First-principles data

TiPd4Ni3Ge4 (space group P-42m), (001) surface, 6.4 Å film by HISS → magnetic moment 0.15 μB/atom
MnIr2Co (space group I-4m2) by TM → magnetic moment 0.65 μB/atom